{"formula": "substitutional Cl at the O site in amorphous InGaZnO₄ quenched at 3 K/ps", "xc": "DD-PBE0", "remark": "a learned potential made the glass; not checked against measurements", "standard deviation over sites of the reaction energy for filling the O vacancy from ½Cl₂ (charge 0 when empty, +1 when filled, Fermi level at the CBM) [eV]": 0.58, "standard deviation over sites of the reaction energy for filling the O vacancy from ½Cl₂ (charge +2 when empty, +1 when filled, Fermi level at the CBM) [eV]": 0.72}
{"formula": "bare ruthenium(0001)", "case": "reaction Hhfac → hfac* + H* (by O-H scission; Hhfac = hexafluoroacetylacetone (enol)), A = 1.01 nm² per cell", "xc": "r²SCAN+rVV10", "remark": "not checked against measurements", "adsorbed-product state energy with respect to the isolated reactants (with annealing of the surface) [eV]": -3.21}